Computed values

Formula  System  Functional  Remark  lg(D / cm² s⁻¹) at 100 °C, Fermi level at E_C, with trapping at charge 0  lg(D / cm² s⁻¹) at 200 °C, Fermi level at E_C, with trapping at charge 0  lg(D / cm² s⁻¹) at 300 °C, Fermi level at E_C, with trapping at charge 0  lg(D / cm² s⁻¹) at 400 °C, Fermi level at E_C, with trapping at charge 0
oxygen vacancy (V_O) in amorphous InGaZnO4 quenched at 3 K/ps  S6 (168-atom structural model)  HISS + transition-state theory with r2SCAN prefactors  a learned potential made the glass; not checked against measurements  -26.2  -21.0  -17.6  -15.3